Compound, Symmetry, Method, Volume [Å³/atom]
SrRuFeO₆, P3̄1c, HSE06 hybrid DFT, 13.0
Sr₂HgPAs, Cmc2₁, GGA-PBEsol, 27.1